First-principles data

LaCuZnP2 (P3m1) by r2SCAN meta-GGA -> electron effective mass m* 0.36 m_e
Na3La2PuS6 (C2/m) by r2SCAN+rVV10 -> density of states effective mass for electrons 13 m_e, conduction band effective density of states Nc at 300 K 1.2e+21 cm^-3, CB1–CB2 separation within the CBM spin channel 0.01 eV, energy offset to the CBM of the other spin channel 0.53 eV, mh* (DOS) 11 m_e, valence band effective density of states Nv at 300 K 9e+20 cm^-3
Y2GeO5 (C2/c) by r2SCAN meta-GGA -> elastic stiffness constant C11 202 GPa, elastic stiffness constant C12 63.4 GPa, elastic stiffness constant C13 70.4 GPa, elastic stiffness constant C22 161 GPa, elastic stiffness constant C23 10.8 GPa, elastic stiffness constant C33 145 GPa
CeKRbBr6 (P-31c) by r2SCAN+rVV10 -> minimum cerium–bromine bond distance d_min 2.79 Å, minimum potassium–bromine bond distance d_min 3.26 Å, minimum rubidium–bromine bond distance d_min 3.38 Å
In2CaS4 (Cccm) by r2SCAN meta-GGA -> In quadrupolar coupling constant CQ (absolute value) 204 MHz, highest nuclear quadrupole resonance frequency of indium 32.8 MHz
RuRb2Cl2F4 (C2/m) by r2SCAN+rVV10 -> E_form -2.26 eV atom⁻¹
CaMnBi2 (P4/nmm) by r2SCAN+rVV10 -> reflectance (λ = 450 nm) 44 %, reflectance (λ = 550 nm) 38 %, reflectance (λ = 633 nm) 38 %, reflectance (λ = 650 nm) 41 %
Mo2BaH8 (Cm) by r2SCAN meta-GGA -> C_abs/V of a small sphere in water (400–700 nm) 13 μm²/μm³, C_abs/V of a small sphere in water (700–1350 nm) 4.9 μm²/μm³